Crystal & Symmetry & System & Functional & Remark & Result \\
\hline
BiInMg$_{14}$ & No. 123 & Mg$_{\mathrm{i}}^{×}$, calculated in a cell of 32 atoms & DFT-r2SCAN & - & density of electronic states g(E) within roughly 0.4 eV on either side of the Fermi level 0.384 states/eV per atom \\
RhSc$_{3}$(100) surface & No. 62 & thickness t = 9.8 Å & DFT-PBEsol & - & electron work function 3.3 eV \\
NiAgCu4Al2 & R3m & - & SevenNet-0 (machine-learned potential) & - & volume 13 A^3/atom \\
PtMn$_{3}$ & No. 221 & As$_{\mathrm{Mn}}$, 1/24 substitution & DFT-r2SCAN & - & density of electronic states g(E) within roughly 0.4 eV on either side of the Fermi level 0.879 states/eV per atom; near-E$_{F}$ spin polarization 2.43 %; maximum spin magnetic moment on a single atom 3.513 μB \\
L12 AlNi$_{3}$ & - & Co$_{\mathrm{Al}}$, 1/8 substitution & PBEsol+DMFT & - & largest paramagnetic-state d-shell local moment at long times 1.467 μB; largest instantaneous d-electron local moment 1.839 μB \\
K2SrCd2O4 & C2/m & - & DFT-PBEsol & - & heat of formation -1.5 eV atom⁻¹ \\
ZrTi$_{3}$O & No. 221 & - & DFT-r2SCAN & - & volume 15 A^3/atom \\
RbScIn2Cl6 & R3 & neutral Sc-on-In antisite (site 2 of 2), 40-atom cell & TASK & - & M$_{tot}$ per cell 2 μB; maximum spin magnetic moment on a single atom 0.624 μB \\
UPS(100) surface & No. 129 & thickness t = 3.7 Å & LDA+SOC & doubtful: it includes the strain energy of another functional's geometry & surface energy per unit area 1.4 J m-2 \\
theta-TaN(11-20) surface & No. 187 & thickness t = 4.4 Å & r²SCAN+rVV10 & - & density of electronic states g(E) within roughly 0.2 eV on either side of the Fermi level 1.028 states/eV per atom \\
LaIrSbO6 & P312 & (11-20) surface, 10.6 Å film & DFT-PBEsol & - & net magnetization 0.1 μB/atom \\
A15 SnTa$_{3}$ & - & Si$_{\mathrm{Sn}}$, 1/8 substitution & DFT-HSE06 & - & substitutional energy -0.8 eV \\